First-principles data

With BEEF-vdW, on RPBE's structures, we obtain for a (001)-oriented Cu₂HNi surface [P4/nmm] an adsorption energy of OH by BEEF-vdW of 0.53 eV, an adsorption energy of Cl by BEEF-vdW of -0.39 eV and an adsorption energy of Cl less that of OH by BEEF-vdW of -0.92 eV.

Calculations on a (031)-oriented C₂TaV₃ surface [Imma] with r²SCAN yield a work function of 4.21 eV.

With r²SCAN, we obtain for Sc2CuSi [P21/m] a density of 4.17 g/cm³, an energy above competing phases of 36 meV/atom, a cohesive energy of 4.73 eV/atom and a states at Fermi level of 0.61 per eV per atom.

With r²SCAN, we obtain for Ca2Rh3Si5 [Ibam] a density of 5.35 g/cm³, an energy above competing phases of 9 meV/atom, a cohesive energy of 5.22 eV/atom and a states at Fermi level of 0.31 per eV per atom.